Crystal & Symmetry & Theory & Mixing energy relative to ZrTi3O8 and ZrHf3O8 in the C2/m structure [meV per atom] \\
\hline
triclinic Ti2HfZrO8 & P-1 & optB88-vdW & 6.064 \\